low-density amorphous InGaZnO4 (5.53 g/cm³), O atom (neighbours Zn at 2.00 Å (which has 4 O), Zn at 2.00 Å (4 O), Zn at 2.06 Å (4 O), Zn at 2.15 Å (4 O), Zn at 2.31 Å (4 O)), defect-free, quenched sample 4, 1 eV broadening, energy scale calibrated to ZnO's measured peak; r²SCAN with half a core hole (remark: such values missed their lab check; a learned potential made the glass); oxygen K-edge photoabsorption onset (defined by σ reaching 0.25 Mb) 532.24 eV; absorption-weighted mean photon energy ⟨E⟩ at the O K edge from 528 to 548 eV 538.58 eV; photon energy of the 1st of 3 absorption maxima at the oxygen K edge 534.4 eV; energy position of oxygen K-edge XANES peak 2 of 3 536.5 eV; photon energy at the 3rd of 3 O K-edge absorption maxima 538.6 eV